Q: What does r²SCAN give for monoclinic Cr$_{4}$N$_{3}$Zn in C2/m?
A: The net spin moment is 0.00 μB/atom.

Q: What does r²SCAN give for rhombohedral LaNaO$_{6}$ReTc in R3?
A: The net spin moment is 0.00 μB/atom.

Task: estimate the HSE06+D3 result for monoclinic Cu$_{3}$PdSbSe$_{5}$ in P2$_{1}$/m.
Answer: net spin moment 0.00 μB/atom

Q: What does r2SCAN+U give for triclinic Mo$_{5}$O$_{24}$Re$_{3}$ in P1?
A: The net spin moment is 0.00 μB/atom.

Task: estimate the r²SCAN result for tetragonal MgO in P4$_{2}$/mnm.
Answer: net spin moment 0.00 μB/atom

Q: What does r²SCAN give for AuGeNbO5 in Pca21?
A: The net spin moment is 0.00 μB/atom.

Q: What does r²SCAN give for trigonal AlHfMg in P$\bar{3}$1m?
A: The net spin moment is 0.00 μB/atom.

Q: What does r2SCAN+D4 give for monoclinic I$_{2}$O$_{5}$W$_{2}$ in C2/c?
A: The net spin moment is 0.00 μB/atom.

Q: What does r2SCAN+rVV10 give for Zn5Te3Se2 in P1?
A: The net spin moment is 0.00 μB/atom.

Q: What does r2SCAN+U+rVV10 give for tetragonal O$_{4}$Sn$_{2}$V in P4$_{2}$/mbc?
A: The net spin moment is 0.00 μB/atom.

Task: estimate the r²SCAN result for orthorhombic Cu$_{3}$Te$_{5}$Ti$_{2}$Tl in Cmcm (remark: the magnetic order is undecided).
Answer: net spin moment 0.18 μB/atom

Task: estimate the r2SCAN+U+rVV10 result for rhombohedral C$_{3}$CrO$_{6}$ in R$\bar{3}$.
Answer: net spin moment 0.00 μB/atom